{"compound": "intermetallic Nb₆Mo₅Co", "space_group": "Immm, #71", "method": "PET-OMat-S (machine-learned potential)", "bulk modulus [GPa]": 205}
{"compound": "C₆H₈Cl₄Hg₂N₂", "space_group": "P1̄, #2", "method": "optB88-vdW", "hole mass (harmonic mean over directions) [m_e]": 1.366}